First-principles data

P4mm PbTiO3(100) on I-4m2 KGa3(110)
functional: r2SCAN+rVV10
work of separation: 0.92 J/m²
shortest distance across: 2.02 Å
interface dipole: 0.66 eV

Pm-3m CoAl (110) grown on P-6m2 ZrTe (10-10)
functional: r2SCAN+rVV10
work of separation: 1.39 J/m²
shortest distance across: 2.46 Å
contact potential: 0.41 eV

Mo (110) on a Li-terminated γ-LiAlO2-structured LiAlO2 (101) substrate
functional: r2SCAN+rVV10
spacing: 1.88 Å

Pm-3m TmTl (100) grown on I4/mmm Ba3In2O6 (001)
functional: r2SCAN+rVV10
remark: this method failed a lab check: work of separation
work of separation: 2.46 J/m²